DFT results

According to r2SCAN with spin–orbit coupling, electrons as charge carriers in CdCs3Br5 (I4/mcm) has a thermoelectric power at 600 K and a carrier density of 1e+21 cm⁻³ of -16 μV/K.